DFT results

Compound	Space group	Method	Volume [Å3/atom]
orthorhombic MgScNO	Pbcm	r2SCAN	12.3